Simulation summary

crystal	space group	method	shear elastic modulus [GPa]	elastic modulus [GPa]	Poisson coefficient	density [g/cm3]	K [GPa]	A^U
Cu₉Mn₃La₂P₇	#174	r²SCAN	58.6	150	0.28	6.58	113	0.04